antiperovskite Sr<sub>3</sub>GeO in Pnma, biaxially strained by +0.75% in the (001) plane by PBEsol -> m<sub>e</sub>* 0.13 mₑ
Cr<sub>5</sub>PtPdNi<sub>3</sub> in Amm2 by PET-OMat-S (machine-learned potential) -> bulk modulus B 218 GPa
Fe<sub>2</sub>MnPt in Fm-3m by r2SCAN -> V/N 13.4 Å³ per atom
LaNi<sub>2</sub>AsN in Cmcm, applied [001]–[010] shear of +1.5% by PBEsol -> D(E) averaged from about 0.2 eV below to about 0.2 eV above E<sub>F</sub> 0.699 states/eV per atom, strain energy E<sub>s</sub> 0.757 meV/atom, shear stress component 1.137 GPa
Ba<sub>2</sub>Cu<sub>2</sub>BiAs in P-6m2, P-6m2 site ordering, fraction of unlike pairs = 50% by SOGGA (remark: doubtful: it includes the strain energy of another functional's geometry) -> formation enthalpy -0.61 eV atom⁻¹
Re<sub>4</sub>S<sub>2</sub>Se<sub>5</sub>Te in P3m1 by LDA -> calculated band gap E<sub>g</sub> 0.00 eV
La<sub>2</sub>Mg<sub>5</sub>Si<sub>3</sub> in P4mm by PBEsol -> D(E) averaged from about 0.2 eV below to about 0.2 eV above E<sub>F</sub> 0.417 states/eV per atom
Ni<sub>5</sub>GaP in P4/mmm by r2SCAN -> V/N 11.3 Å³ per atom
CdSnBr<sub>6</sub> in P-3 by PBEsol+D3 (remark: doubtful: it includes the strain energy of another functional's geometry) -> ΔE relative to the R-3 configuration -6.155 meV/atom
Mg<sub>2</sub>HgC<sub>3</sub>N<sub>6</sub> in C2/m by r2SCAN -> calculated E<sub>g</sub> (direct) 2.113 eV
Sc<sub>6</sub>WO<sub>12</sub> in R-3, at 4.5 GPa by r2SCAN -> calculated band gap E<sub>g</sub> 3.59 eV
Na2RuBr6 in R-3, on the lattice of Ag2RuBr6 by r2SCAN+rVV10 -> D(E) averaged from about 0.2 eV below to about 0.2 eV above E<sub>F</sub> 0.584 states/eV per atom, spin polarisation near the Fermi level -100 %, largest local magnetic moment (spin contribution) 1.442 μB
RbZnAuTe2 in Cmme, -1.2% biaxial strain in the (010) plane by HSE06 -> cell length a 6.517 Å, b-axis length 14.71 Å, c-axis lattice parameter 7.080 Å, crystallographic density D<sub>x</sub> 5.901 g cm⁻³, average nearest-neighbour interatomic distance 2.874 Å, smallest first-neighbour distance of gold 2.590 Å
Pd2Ni in Pnma, no spin by r2SCAN-L -> D(E) averaged from about 0.4 eV below to about 0.4 eV above E<sub>F</sub> 2.019 states/eV per atom
titania(B), applied [001]–[010] shear of +2.25% by r2SCAN -> m<sub>e</sub>* 2.12 mₑ; vs experiment: unstrained TiO2 (anatase, I41/amd): electron mass = 1 m_e (single crystal)
CrTe<sub>5</sub> in Cmcm by HSE06 -> calculated band gap E<sub>g</sub> 0.00 eV